First-principles data

Within LDA, MoTeSe [R3m, No. 160] is found to have a reciprocal of the direction-averaged inverse hole effective mass of 1.066 mₑ, an isotropic shear modulus μ (Hill approximation) of 34.79 GPa, a Hill-averaged Young's modulus of 84.64 GPa, a C11 of 163.7 GPa, a C12 of 41.49 GPa and a C13 of 18.95 GPa.
Within LDA, Na2Zn3Te4 [P-43m] is found to have a reciprocal of the direction-averaged inverse hole effective mass of 0.234 mₑ.
AlGa2InP4 [Pm, No. 6] was studied in GGA-PBE, where its reciprocal of the direction-averaged inverse hole effective mass equals 0.240 mₑ.
Within r²SCAN+D3(BJ), tungsten sulfoselenide [P-3m1, No. 164] (2/2 SL) is found to have a reciprocal of the direction-averaged inverse hole effective mass of 0.753 mₑ and a maximum zone-centre vibrational frequency of the computational cell of 427.4 cm^-1.